Calculated properties

| crystal | symmetry | functional | result |
|---|---|---|---|
| Ir2NiSi | I4/mcm | r2SCAN | C11 445 GPa; C12 194 GPa; C13 185 GPa; C33 470 GPa; C44 76.8 GPa; C66 140 GPa |
| IN2NdPu | P21/m | r2SCAN | Nd 5d orbital occupancy per atom 1.5; Nd 5d-band center vs. VBM (occupied states) -2.86 eV; Pu 6d orbital occupancy per atom 1.7; Pu 6d-band center vs. VBM (occupied states) -3.19 eV; Pu 5f orbital occupancy per atom 5.0; Pu 5f-band center vs. VBM (occupied states) -1.34 eV |
| Ir9RuW2 | P4/mmm | r2SCAN | density of states at the Fermi level with spin-orbit coupling 0.77 per eV per atom; atomisation energy per atom including spin-orbit effects 6.77 eV per atom |
| K2MoO10U2 | P21/c | r2SCAN | Mo 4d orbital occupancy per atom 3.4; Mo 4d-band center vs. VBM (occupied states) -4.66 eV; O 2p orbital occupancy per atom 4.6; O 2p-band center vs. VBM (occupied states) -2.62 eV |
| Al4Ca2IrPt3 | P-4m2 | r2SCAN | N(EF) 0.35 per eV per atom |
| Ni3B (trinickel boride) | Pnma | r2SCAN | Ni 3d orbital occupancy per atom 8.8; EF-referenced center of mass of the occupied Ni 3d partial DOS -2.09 eV; B 2p orbital occupancy per atom 2.8; EF-referenced center of mass of the occupied B 2p partial DOS -4.87 eV |
| Co4PdPt4 | I4/mmm | r2SCAN | Co spin moment magnitude (with SOC) 2.16 μB; Pd spin moment magnitude (with SOC) 0.22 μB; Pt spin moment magnitude (with SOC) 0.31 μB; net μ_spin (SOC) 9.56 μB per formula unit |
| C14H14O3 | P21 | HSE06 | calculated direct gap Eg^dir 3.90 eV; calculated band gap including spin-orbit coupling 3.81 eV |
| CuOSeSr | P63mc | r2SCAN | absorption cross section per unit volume of a small sphere in water from 400 to 700 nm 13 μm²/μm³; absorption cross section per unit volume of a small sphere in water from 700 to 1350 nm 21 μm²/μm³ |
| IO6Sb4 | C2/m | r2SCAN+rVV10 | V/N 18 Å³/atom |
| EuGe2Zn2 | P4/nmm | r2SCAN | shortest Zn–Ge bond length 2.43 angstrom; shortest Eu–Ge bond length 3.28 angstrom |
| O6OsSr3 | P-1 | HSE06 | calculated band gap 1.0 eV |